DFT results

According to SevenNet-l3i5 (machine-learned potential), the (110) surface of BiO2 [C2/c] (5.9 Å film) has a γ_surf of 0.8 J m-2.
At the optB88-vdW level, the (11-20) surface of PdAg [P-6m2] (4.2 Å film) (remark: doubtful: it includes the strain energy of another functional's geometry) shows a γ_surf of 1.5 J m-2.
According to r²SCAN+rVV10, the (010) surface of BaSrCrO4 [P21/m] (14.4 Å film) (remark: doubtful: it includes the strain energy of another functional's geometry) has a γ_surf of 0.7 J m-2.
At the DFT (LDA) level, the (010) surface plane of Li3Tl2Br5 [C2/m] (thickness t = 6.3 Å) (remark: doubtful: it includes the strain energy of another functional's geometry) shows a γ_surf of 0.4 J m-2.
At the DFT-HSE06 level, the (11-20) surface plane of MgCdHg2Te4 [R3m] (thickness t = 11.5 Å) shows a γ_surf of 0.2 J m-2.
At the r²SCAN+D3(BJ) level, the (001) surface plane of Ti8ZnSb2 [C2/m] (thickness t = 19.1 Å) (remark: doubtful: it includes the strain energy of another functional's geometry) shows a γ_surf of 1.9 J m-2.
According to DFT (LDA), the (010) surface plane of CdZn2Te3 [Imm2] (thickness t = 13.2 Å) (remark: doubtful: it includes the strain energy of another functional's geometry) has a γ_surf of 0.4 J m-2.
At the DFT-HSE06 level, the (100) surface plane of CaAg2SnS4 [I-42m] (thickness t = 12.2 Å) shows a γ_surf of 0.6 J m-2.